crystal  symmetry  case  theory  remark  highest-frequency Γ mode without LO–TO splitting [cm⁻¹]
GaAl3As3Sb  Cm, monoclinic  -1% (100) biaxial strain  r2SCAN  without LO-TO splitting  365